First-principles data

Crystal & Method & Remark & Work of separation [J/m²] \\
\hline
Σ49 (9-14)[11-2] symmetric tilt grain boundary in bcc Mo & r²SCAN & not checked against measurements & 4.39 \\
the Σ83 (119)[1-10] symmetric tilt grain boundary in fcc Ir & RPBE & not checked against measurements & 3.79 \\